Computed values

Within ωB97X-D3(BJ), the product complex of the gas-phase protolysis Rh(Me-amd)(CO)2 + PH3 → Rh(PH2)(CO)2 + HMe-amd (singlet; HMe-amd: N,N'-dimethylacetamidine, Me-amd: N,N'-dimethylacetamidinate) is found to have a length of the Rh–N bond that is cleaved in the reaction of 2.12 Å, a Mayer bond order (MBO) of the Rh–N bond cleaved during the reaction of 0.33, a length of the H–P bond that is cleaved in the reaction of 2.97 Å, a Mayer bond order (MBO) of the H–P bond cleaved during the reaction of 0.00, a Rh–P separation for the bond created by the reaction of 2.36 Å and a Mayer bond order of the Rh–P bond formed in the reaction of 0.86. the protolytic ligand exchange Rh(Me-amd)(CO)2 + N2H4 → Rh(NH2NH)(CO)2 + HMe-amd in the gas phase (HMe-amd: N,N'-dimethylacetamidine, Me-amd: N,N'-dimethylacetamidinate) was studied in ωB97X-D3(BJ), where its length of the reacting Rh–N bond in the first reactant equals 2.07 Å, its Mayer bond order (MBO) of the reactive Rh–N bond in the first reactant equals 0.93, its Rh Hirshfeld charge (first reactant) equals 0.22 e, its d(H–N) of the reacting bond in the second reactant equals 1.02 Å and its H–N Mayer bond order in the second reactant (reacting bond) equals 0.99. Within ωB97X-D3(BJ), the product complex of the gas-phase silylation Rh(Me-amd)(CO)2 + SiH4 → Rh(SiH3)(CO)2 + HMe-amd (singlet; HMe-amd: N,N'-dimethylacetamidine, Me-amd: N,N'-dimethylacetamidinate) is found to have a length of the Rh–N bond that is cleaved in the reaction of 2.12 Å, a Mayer bond order (MBO) of the Rh–N bond cleaved during the reaction of 0.33, a length of the H–Si bond that is cleaved in the reaction of 3.14 Å, a Mayer bond order (MBO) of the H–Si bond cleaved during the reaction of 0.00, a Rh–Si separation for the bond created by the reaction of 2.38 Å and a Mayer bond order of the Rh–Si bond formed in the reaction of 0.81.